Computed values

| Formula | Space group | Functional | E$_f$ [eV per atom] |
|---|---|---|---|
| NaTlGeF$_6$ | P312 | r²SCAN | -2.67 |
| Pd$_7$Pt | Fm-3m | r²SCAN | -0.01 |
| KHoS$_2$ | R-3m | r2SCAN+rVV10 | -2.21 |
| Cu$_5$Co$_{19}$O$_{32}$ | Cm | r2SCAN+U | -1.18 |
| Cs$_4$CeAc$_3$S$_8$ | R-3m | r2SCAN+rVV10 | -2.17 |
| silver tellurate | Fddd | r²SCAN | -0.56 |
| ordered ZnGa$_{1.5}$Al$_{0.5}$ | Cmmm | r²SCAN | 0.14 |
| KCaFeBr$_5$ | C2/c | r2SCAN+U+rVV10 | -1.64 |